{"formula": "Bi₂Al₂Te₃S₃", "sg": "Pm, No. 6", "xc": "rVV10", "hole mass (harmonic mean over directions) [m_e]": 0.406}
{"formula": "BaSrRhH₅", "sg": "Imm2, No. 44", "case": "+2.4% [100] uniaxial strain", "xc": "r²SCAN", "hole mass (harmonic mean over directions) [m_e]": 1.690, "energy relative to the unstrained cell [meV/atom]": 1.080, "uniaxial stress, positive in tension [GPa]": 1.095}